{"compound": "orthorhombic CuLa3O2S3", "space_group": "Pnma", "system": "O vacancy (VO), Wyckoff position 4c at (0.43, 0.25, 0.49), growth conditions giving the defect its lowest formation energy", "method": "r2SCAN with HSE06 band edges", "defect formation energy at mid-gap [eV]": 1.68}
{"compound": "Sr(NO3)2", "space_group": "Pa-3", "system": "S on O's site, in equilibrium with the phases into which the crystal would decompose", "method": "r2SCAN with HSE06 band edges", "remark": "further charges may be stable", "formation energy (charge +2, Fermi level at VBM) [eV]": 6.58, "formation energy (charge +1, Fermi level at VBM) [eV]": 7.81, "formation energy (charge 0, Fermi level at VBM) [eV]": 9.01}
{"compound": "monoclinic ZrKCsS3", "space_group": "C2/c", "system": "K-on-Zr antisite (KZr), at the chemical potential limit most favorable to the defect", "method": "r2SCAN+rVV10 with HSE06 band edges", "remark": "further charges may be stable", "formation energy (charge +3, Fermi level at VBM) [eV]": -1.50, "formation energy (charge +2, Fermi level at VBM) [eV]": -0.54, "formation energy (charge +1, Fermi level at VBM) [eV]": 0.07, "formation energy (charge 0, Fermi level at VBM) [eV]": 1.50, "formation energy (charge -1, Fermi level at VBM) [eV]": 2.57}
{"compound": "Sr4Te3S", "space_group": "P2/c", "method": "r2SCAN+rVV10", "energy above the convex hull [meV per atom]": 38, "atomisation energy per atom [eV atom⁻¹]": 4.41, "mass density [g/cm3]": 4.60, "formation enthalpy with spin-orbit coupling [eV atom⁻¹]": -2.108}